Calculations on Tl2SnCl6 (space group Fm-3m) (temperature: 600, doping: 21) with r2SCAN's bands with HSE06's correction to the gap (with spin-orbit coupling) yield a calculated signed energy gap E_g including SOC (negative for overlapping bands) of 3.47 eV.